First-principles data

We ran HSE12s on Ti2Ru7 [Fmmm] (+0.5% uniaxial strain along [001]) and found that its calculated band gap is 0.00 eV.